Formula	Symmetry	Method	Result
Sc2Ti2Sb2N	I4/mmm	r²SCAN	resistivity–mean free path product along the worst axis 43.2 ×10⁻¹⁶ Ω m²
Mg₃Pd₂In intermetallic	P4/mmm	r²SCAN	resistivity–mean free path product along the worst axis 12.0 ×10⁻¹⁶ Ω m²
lanthanum chromium rhodium arsenide (La₂CrRh₃As₄)	P-4m2	r²SCAN	resistivity–mean free path product along the worst axis 56.2 ×10⁻¹⁶ Ω m²; spin polarization P of the electric current -15 %
FeNi₇Rh₂ intermetallic	P-1	r²SCAN	resistivity–mean free path product along the worst axis 11.7 ×10⁻¹⁶ Ω m²; spin polarization P of the electric current 43 %